DFT results

RhBi2 in P21/c, +1.5% biaxial strain in the (001) plane
functional: LAK
N(E) within ~0.4 eV of E$_{F}$: 0.305 states/eV per atom

InAl2PAs2 in Imm2
functional: DFT (PBE)
electron effective mass m*: 0.09 m0